Calculated properties

formula & symmetry & system & method & remark & E − E(Pc ordering) [meV per atom] \\
\hline
MgZn3O4 & Cm, monoclinic & - & PBEsol+D3(BJ) & doubtful: it includes the strain energy of another functional's geometry & -0.445 \\
TaNbSb2 & P1 & Cm order & r2SCAN0 & doubtful: it includes the strain energy of another functional's geometry & 0.316 \\